Simulation summary

We ran r2SCAN meta-GGA on Cu₆Ag₂Ge (Imm2, orthorhombic) and found that its volume is 13.3 A^3/atom.